Within r2SCAN molecular dynamics, the recoil ejection of Cl from the surface of rearranged form of amorphous Si3N4 with NH2 and NH, then modified (added HCl: 0.9 per nm²) (kick along the outward normal to the Cl atom, which has 1 Cl-Si bond to the surface and lies 0.42 Å below the highest atom, 1.16 nm² cell at 0 K) (remark: not checked against measurements; a learned potential made the glass) is found to have an outward E_kin of Cl after escape (estimate for 7.32 eV recoil) of 1.63 eV.